First-principles data

rhombohedral LaAlO3 (R-3c), Mn on Al's site, net spin 3 μB at charge +1 and 4 μB at charge 0 by HSE06 + one-dimensional multiphonon theory (remark: such values missed their lab check badly, and real capture can be far faster) → direct multiphonon hole capture cross-section at 300 K, charge state 0 3.1e-19 cm², direct multiphonon hole capture cross-section at 150 K, charge state 0 8e-20 cm², direct multiphonon hole capture cross-section at 450 K, charge state 0 1.2e-18 cm², direct multiphonon rate coefficient for hole capture at T = 300 K into the defect with initial charge q = 0 2.2e-12 cm³/s, local Arrhenius activation energy of the cross-section for capturing a hole at charge 0, near 300 K 0.08 eV
monoclinic ZrO2 (P21/c), Pt on Zr's site, net spin 1 μB at charge -1 and 0 μB at charge -2, in a metastable form at charge -1 by r2SCAN + one-dimensional multiphonon theory with HSE06 coupling (remark: one charge is never the lowest (negative U); the carrier changes its orbital on the way; the host also self-traps holes; from an extrapolated curve; other routes probably dominate; such values missed their lab check badly, and real capture can be far faster) → direct multiphonon hole capture cross-section at 300 K, charge state -2 1.1e-16 cm²
antiferrodistortive strontium titanium oxide, gold substitutional on titanium, net spin 1 μB at charge 0 and 0 μB at charge -1 by r2SCAN + one-dimensional multiphonon theory with HSE06 coupling (remark: one charge is never the lowest (negative U); depends on the cell's size; may include a distortion of the host itself; such values missed their lab check badly, and real capture can be far faster) → direct nonradiative multiphonon electron capture cross section at T = 300 K, initial charge state 0 3.1e-15 cm²
zinc-blende GaAs (F-43m), interstitial Pt, net spin 1 μB at charge +1 and 0 μB at charge 0 by HSE06 + one-dimensional multiphonon theory (remark: from an extrapolated curve; near or past the s-wave limit, so it only shows fast capture; such values missed their lab check badly, and real capture can be far faster) → direct multiphonon hole capture cross-section at 300 K, charge state 0 1.8e-13 cm², direct multiphonon hole capture cross-section at 150 K, charge state 0 2.9e-13 cm², direct multiphonon hole capture cross-section at 450 K, charge state 0 1.2e-13 cm², direct multiphonon rate coefficient for hole capture at T = 300 K into the defect with initial charge q = 0 2.7e-06 cm³/s, local Arrhenius activation energy of the cross-section for capturing a hole at charge 0, near 300 K -0.02 eV
alpha-quartz germanium oxide (P3121, trigonal), titanium substitutional on germanium, net spin 1 μB at charge +1 and 0 μB at charge 0 by HISS + one-dimensional multiphonon theory with HSE06 coupling (remark: the same atoms are lower as another defect; the carrier changes its orbital on the way; from an extrapolated curve; such values missed their lab check badly, and real capture can be far faster) → direct multiphonon hole capture cross-section at 300 K, charge state 0 7.8e-16 cm²
rutile tin(IV) oxide (P42/mnm, tetragonal), osmium substitutional on tin, net spin 0 μB at charge +2 and 1 μB at charge +1, in a metastable form at charge +1 by DD-r2SCAN + one-dimensional multiphonon theory with HSE06 coupling (remark: a lower electronic state was found; other routes probably dominate; depends on where the coupling is taken; such values missed their lab check badly, and real capture can be far faster) → direct nonradiative multiphonon electron capture cross section at T = 300 K, initial charge state +2 3.4e-24 cm²
α-gallium mononitride, complex formed by a manganese substitutional on gallium and a tin substitutional on gallium, net spin 4 μB at charge +1 and 5 μB at charge 0 by DD-r2SCAN + one-dimensional multiphonon theory with HSE06 coupling (remark: other routes probably dominate; such values missed their lab check badly, and real capture can be far faster) → direct nonradiative multiphonon electron capture cross section at T = 300 K, initial charge state +1 1.5e-21 cm²
monoclinic hafnium dioxide, complex formed by a tin substitutional on hafnium and the hydrogen interstitial, net spin 1 μB at charge 0 and 0 μB at charge -1, in a metastable form at charge 0 by HSE06 + one-dimensional multiphonon theory (remark: one charge is never the lowest (negative U); it has rearranged away from the named sites; one vibration describes it poorly; such values missed their lab check badly, and real capture can be far faster) → direct nonradiative multiphonon electron capture cross section at T = 300 K, initial charge state 0 7e-18 cm², direct nonradiative multiphonon electron capture cross section at T = 150 K, initial charge state 0 2e-18 cm², direct nonradiative multiphonon electron capture cross section at T = 450 K, initial charge state 0 2.3e-17 cm², Cn (300 K, direct multiphonon capture, defect charge q = 0 before capture) 6.6e-11 cm³/s, Ea of the electron capture cross section around 300 K, defect initially in charge state 0 0.07 eV
rutile (titanium(IV) oxide), hydrogen interstitial, net spin 0 μB at charge +1 and 1 μB at charge 0 by HSE06 + one-dimensional multiphonon theory (remark: depends on the cell's size; from an extrapolated curve; other routes probably dominate; such values missed their lab check badly, and real capture can be far faster) → direct nonradiative multiphonon electron capture cross section at T = 300 K, initial charge state +1 4.2e-17 cm², direct nonradiative multiphonon electron capture cross section at T = 150 K, initial charge state +1 9e-18 cm², direct nonradiative multiphonon electron capture cross section at T = 450 K, initial charge state +1 8.7e-17 cm², Cn (300 K, direct multiphonon capture, defect charge q = +1 before capture) 5.2e-10 cm³/s, Ea of the electron capture cross section around 300 K, defect initially in charge state +1 0.05 eV
CuAu-I ordered In0.5Ga0.5As (P-4m2, tetragonal), titanium substitutional on gallium, net spin 0 μB at charge +1 and 1 μB at charge 0 by DD-r2SCAN + one-dimensional multiphonon theory with HSE06 coupling (remark: other routes probably dominate; such values missed their lab check badly, and real capture can be far faster) → direct nonradiative multiphonon electron capture cross section at T = 300 K, initial charge state +1 4.8e-17 cm², direct multiphonon hole capture cross-section at 300 K, charge state 0 1.6e-19 cm²
2H-MoS2 (P63/mmc), interstitial H, net spin 0 μB at charge +1 and 1 μB at charge 0 by HISS + one-dimensional multiphonon theory with HSE06 coupling (remark: one vibration describes it poorly; such values missed their lab check badly, and real capture can be far faster) → direct multiphonon hole capture cross-section at 300 K, charge state 0 6e-15 cm²
wurtzite beryllium monoxide (P63mc, hexagonal), fluorine substitutional on oxygen, net spin 0 μB at charge -1 and 1 μB at charge -2 by HISS + one-dimensional multiphonon theory with HSE06 coupling (remark: one charge is never the lowest (negative U); such values missed their lab check badly, and real capture can be far faster) → direct nonradiative multiphonon electron capture cross section at T = 300 K, initial charge state -1 3.5e-21 cm²
ordered Hf0.5Zr0.5O2 (Pc, monoclinic), nitrogen substitutional on oxygen, on the O site with 2 Hf + 1 Zr neighbours at a mean 2.11 Å, net spin 1 μB at charge +2 and 0 μB at charge +1, in a metastable form at charge +2 by HSE06 + one-dimensional multiphonon theory (remark: the host also self-traps holes; from an extrapolated curve; other routes probably dominate; such values missed their lab check badly, and real capture can be far faster) → direct multiphonon hole capture cross-section at 300 K, charge state +1 1.7e-18 cm², direct multiphonon hole capture cross-section at 150 K, charge state +1 4.9e-19 cm², direct multiphonon hole capture cross-section at 450 K, charge state +1 2.8e-18 cm², direct multiphonon rate coefficient for hole capture at T = 300 K into the defect with initial charge q = +1 1.2e-11 cm³/s, local Arrhenius activation energy of the cross-section for capturing a hole at charge +1, near 300 K 0.04 eV
beta-trisilicon tetranitride, complex formed by an aluminum substitutional on silicon and antisite silicon on the nitrogen sublattice, on the N site with 3 Si neighbours at a mean 1.73 Å, net spin 1 μB at charge +1 and 0 μB at charge 0 by HSE06 + one-dimensional multiphonon theory (remark: one charge is never the lowest (negative U); the pair isn't bound at some charges; such values missed their lab check badly, and real capture can be far faster) → direct multiphonon hole capture cross-section at 300 K, charge state 0 1.2e-18 cm², direct multiphonon hole capture cross-section at 150 K, charge state 0 1.2e-18 cm², direct multiphonon hole capture cross-section at 450 K, charge state 0 1.5e-18 cm², direct multiphonon rate coefficient for hole capture at T = 300 K into the defect with initial charge q = 0 1.4e-11 cm³/s, local Arrhenius activation energy of the cross-section for capturing a hole at charge 0, near 300 K 0.01 eV
zinc-blende indium monophosphide, chromium substitutional on indium, net spin 2 μB at charge +1 and 3 μB at charge 0 by DD-r2SCAN + one-dimensional multiphonon theory with HSE06 coupling (remark: may be a broken-symmetry spin state; such values missed their lab check badly, and real capture can be far faster) → direct multiphonon hole capture cross-section at 300 K, charge state 0 1.3e-14 cm²
alpha-aluminium oxide (R-3c, rhombohedral), complex formed by a nitrogen substitutional on oxygen and a missing oxygen atom, net spin 0 μB at charge +1 and 1 μB at charge 0 by r2SCAN + one-dimensional multiphonon theory with HSE06 coupling (remark: such values missed their lab check badly, and real capture can be far faster) → direct multiphonon hole capture cross-section at 300 K, charge state 0 5.3e-24 cm²
cubic yttrium(III) oxide (Ia-3, cubic), tin substitutional on yttrium, on the Y site with 6 O neighbours at a mean 2.28 Å, net spin 0 μB at charge +1 and 1 μB at charge 0 by HSE06 + one-dimensional multiphonon theory (remark: one charge is never the lowest (negative U); from an extrapolated curve; near or past the s-wave limit, so it only shows fast capture; such values missed their lab check badly, and real capture can be far faster) → direct nonradiative multiphonon electron capture cross section at T = 300 K, initial charge state +1 3.8e-12 cm², direct nonradiative multiphonon electron capture cross section at T = 150 K, initial charge state +1 8e-12 cm², direct nonradiative multiphonon electron capture cross section at T = 450 K, initial charge state +1 2.3e-12 cm², Cn (300 K, direct multiphonon capture, defect charge q = +1 before capture) 6.2e-05 cm³/s, Ea of the electron capture cross section around 300 K, defect initially in charge state +1 -0.03 eV
bixbyite In2O3 (Ia-3), N on O's site next to a vacancy of In, on the In site with 6 O neighbours at a mean 2.19 Å, net spin 1 μB at charge +3 and 0 μB at charge +2 by r2SCAN + one-dimensional multiphonon theory with HSE06 coupling (remark: it has rearranged away from the named sites; one charge is never the lowest (negative U); the same atoms are lower as another defect; one charge would lose its carrier to a band; other routes probably dominate; such values missed their lab check badly, and real capture can be far faster) → direct nonradiative multiphonon electron capture cross section at T = 300 K, initial charge state +3 9.5e-19 cm²
wurtzite aluminium nitride, complex formed by a calcium substitutional on aluminum and a missing nitrogen atom, net spin 1 μB at charge +1 and 0 μB at charge 0 by r2SCAN + one-dimensional multiphonon theory with HSE06 coupling (remark: other routes probably dominate; such values missed their lab check badly, and real capture can be far faster) → direct nonradiative multiphonon electron capture cross section at T = 300 K, initial charge state +1 1.5e-24 cm²
diamond cubic Si (Fd-3m), Sn on Si's site next to interstitial Ni, net spin 1 μB at charge +1 and 0 μB at charge 0 by HSE06 + one-dimensional multiphonon theory (remark: the pair isn't bound at some charges; from an extrapolated curve; such values missed their lab check badly, and real capture can be far faster) → direct multiphonon hole capture cross-section at 300 K, charge state 0 1.4e-14 cm², direct multiphonon hole capture cross-section at 150 K, charge state 0 1.7e-14 cm², direct multiphonon hole capture cross-section at 450 K, charge state 0 1.1e-14 cm², direct multiphonon rate coefficient for hole capture at T = 300 K into the defect with initial charge q = 0 2.1e-07 cm³/s, local Arrhenius activation energy of the cross-section for capturing a hole at charge 0, near 300 K -0.01 eV
rock-salt magnesium monoxide, lead substitutional on magnesium, net spin 0 μB at charge +2 and 1 μB at charge +1 by r2SCAN + one-dimensional multiphonon theory with HSE06 coupling (remark: other routes probably dominate; such values missed their lab check badly, and real capture can be far faster) → direct nonradiative multiphonon electron capture cross section at T = 300 K, initial charge state +2 3.9e-18 cm², direct multiphonon hole capture cross-section at 300 K, charge state +1 1.9e-22 cm²
orthorhombic disilicon dinitride oxide (Si2N2O) (Cmc21, orthorhombic), manganese substitutional on silicon, net spin 4 μB at charge -1 and 5 μB at charge -2 by r2SCAN + one-dimensional multiphonon theory with HSE06 coupling (remark: from an extrapolated curve; other routes probably dominate; such values missed their lab check badly, and real capture can be far faster) → direct multiphonon hole capture cross-section at 300 K, charge state -2 1.4e-23 cm²
beta-Ga2O3 (C2/m), Os on Ga's site, on the Ga site with 6 O neighbours at a mean 2.00 Å, net spin 2 μB at charge +1 and 1 μB at charge 0 by r2SCAN + one-dimensional multiphonon theory with HSE06 coupling (remark: other routes probably dominate; such values missed their lab check badly, and real capture can be far faster) → direct nonradiative multiphonon electron capture cross section at T = 300 K, initial charge state +1 4e-19 cm²
4H-carborundum, complex formed by a phosphorus substitutional on silicon and a missing silicon atom, on the hexagonal site of Si and the quasi-cubic site of Si, net spin 3 μB at charge 0 and 2 μB at charge -1, in a metastable form at charge -1 by r2SCAN + one-dimensional multiphonon theory with HSE06 coupling (remark: the spin is unsure; other routes probably dominate; such values missed their lab check badly, and real capture can be far faster) → direct nonradiative multiphonon electron capture cross section at T = 300 K, initial charge state 0 7.2e-20 cm², direct multiphonon hole capture cross-section at 300 K, charge state -1 4e-20 cm²